Computed values

Compound; Symmetry; Functional; Strength of the strongest infrared line [km/mol per formula unit]; Strength per volume of all the infrared lines [km/mol per Å³]; Share of the strongest infrared line in the strength of all [%]; Highest vibration at Γ, without the longitudinal shift [cm⁻¹]
CaScAsF2; P3m1, trigonal; r²SCAN; 514; 27.82; 22; 345
Ag3TaS4; Pmn2_1, orthorhombic; r2SCAN+rVV10; 679; 10.72; 35; 432